Compound; System; Theory; Lowest optical phonon wavenumber at Γ [cm-1]
Mo(C5H4tBu)2H2(s); molecular crystal, sp. gr. P-1, Z(primitive) = 2; rev-vdW-DF2; 30